DFT results

Compound & System & Functional & Remark & E$_{seg}$(Ca) vs. slab center, negative means segregation is favored [eV per Ca] \\
\hline
a free-standing (001) film of 6 cation layers cut from polar orthorhombic (Pca21) ZrO2 & polar axis c, 1×2 cell, with 2 × (OH⁻ added on the positive face and H⁺ added on the negative face), doped with 1 Ca for Zr and 1 O vacancy per 53 Å² cell, dopants in the outermost cation layer at the polarization's positive face & LDA on r2SCAN+rVV10 geometries & the same calculation in r2SCAN+rVV10 missed its lab check; the doped film is only metastable; includes a rearrangement of a face with the dopants in the middle & -0.427 \\
freestanding HfO$_{2}$ membrane with ($\bar{1}$11) faces and 6 cation layers, derived from the monoclinic P21/c polymorph & 1 Hf of the second cation layer replaced by Ca, with 1 O vacancy, per 44 Å² cell, no adsorbates & LDA on r2SCAN+rVV10 geometries & the same calculation in r2SCAN+rVV10 missed its lab check; includes a move of the O vacancy to the surface & -1.086 \\